First-principles data

According to HSE06, monoclinic Zr₃TiSe₈ (Cm) has an effective mass of electrons of 0.39 m_0.
According to EV93, Hf3TiRh4P4 (P-43m) has an effective mass of electrons of 0.55 m_0.
According to PBEsol, monoclinic LiAg₃In₂Cl₆ (C2) (remark: doubtful) has an effective mass of electrons of 0.61 m_0.
At the SG4 level, orthorhombic Rb₂K₂SrCa₃Sb₄ (Fmm2) shows an effective mass of electrons of 0.22 m_0.
At the HSE06 level, tetragonal CsKLi₂S₂ (P4mm) shows an effective mass of electrons of 0.37 m_0.
At the HSE03 level, BaCaH2O2At2 (Cm) shows an effective mass of electrons of 0.28 m_0.
According to LDA, trigonal Mg₂BeZn₃Te₆ (P3m1) has an effective mass of electrons of 0.11 m_0.
According to HISS, Zn2BiSbO6 (R-3) has an effective mass of electrons of 0.37 m_0.
According to HSE06, cubic Ca₄Te₃O (Pm3̄m) has an effective mass of electrons of 0.35 m_0.
According to HSE06, orthorhombic KH₂SI (Pmma) has an effective mass of electrons of 0.41 m_0.
According to HSE06, rhombohedral In₂Al₃Sb₄As (R3m) has an effective mass of electrons of 0.07 m_0.
At the LDA level, Al3GaGeAs2Se (Cm) (remark: doubtful) shows an effective mass of electrons of 0.35 m_0.
At the LDA level, orthorhombic CaMgSe₂ (Cmcm) shows an effective mass of electrons of 0.20 m_0.
At the HSE06 level, triclinic Cd₂SnSiAsSb₃ (P1) shows an effective mass of electrons of 0.04 m_0.
At the M11-L level, cubic KCaCoH₆ (F4̄3m) shows an effective mass of electrons of 0.97 m_0.
According to LAK, tetragonal Ba₂MgS₂I₂ (I4/mmm) has an effective mass of electrons of 0.50 m_0.
At the r2SCAN level, Al5N2P3 (R3m) (remark: doubtful: the gap is so narrow that the bands may be inverted) shows an effective mass of electrons of 0.20 m_0.
According to r2SCAN, monoclinic InGaPoSe₂ (Cc) has an effective mass of electrons of 0.18 m_0.
According to TASK, Sc2YAlN4 (P3m1) has an effective mass of electrons of 0.41 m_0.
At the r2SCAN level, rhombohedral LiScSe₂ (R3̄m) shows an effective mass of electrons of 0.57 m_0.
At the PBEsol+D3 level, Ba2SrIn4O9 (R32) shows an effective mass of electrons of 0.26 m_0.
According to PBEsol, tetragonal K₂SrSiO₄ (I4̄2m) has an effective mass of electrons of 0.46 m_0.
At the r2SCAN+D3(BJ) level, monoclinic Bi₄O₂S₂TeSe (Cm) shows an effective mass of electrons of 0.28 m_0.
According to PBEsol, tetragonal CuIn₄AlSe₈ (P4̄2m) (remark: doubtful: the gap is so narrow that the bands may be inverted) has an effective mass of electrons of 0.08 m_0.